Simulation summary

ThO2 [P42/mnm, #136] was studied in r2SCAN, where its energy relative to the fluorite structure equals 229.9 meV/atom.

ZnSiN2 [R3m, #160] (at 10 GPa) was studied in MS2, where its hole mass (harmonic mean over directions) equals 0.635 m_e.

ThOS [P4/nmm, #129] was studied in PBEsol, where its shear modulus (Hill average) equals 70.16 GPa, its Young's modulus (Hill average) equals 181.6 GPa, its elastic constant C11 equals 250.9 GPa, its elastic constant C12 equals 94.73 GPa and its elastic constant C13 equals 109.1 GPa.

PdNi3 [Fm-3m, #225] was studied in PBEsol (remark: without LO-TO splitting), where its highest zone-center phonon equals 244 cm⁻¹.

Ga5PAs4 [I-4m2, #119] was studied in GFN1-xTB (tight binding), where its elastic constant C44 equals 37.23 GPa, its Poisson's ratio (Hill average) equals 0.281, its Vickers hardness (empirical estimate) equals 4.526 GPa, its longitudinal speed of sound in a polycrystal equals 4.547 km/s, its transverse speed of sound in a polycrystal equals 2.509 km/s and its elastic Debye temperature equals 289.8 K.

InBN2 [Aem2] was studied in PBE0@PBE, where its computed band gap equals 2.74 eV.

Within r2SCAN, LuNi2Si2 [I4/mmm, #139] (-2% (001) biaxial strain) is found to have a density of states within about 0.2 eV of the Fermi level of 0.638 states/eV per atom, an energy relative to the unstrained cell of 8.574 meV/atom and a mean in-plane stress, positive in tension of -4.487 GPa.

Ga2AlPAs2 [P3m1] (-0.75% biaxial strain in the (11-20) plane) was studied in SCAN, where its hole mass (harmonic mean over directions) equals 0.175 m_e, its energy relative to the unstrained cell equals 0.592 meV/atom and its mean in-plane stress, positive in tension equals -1.371 GPa.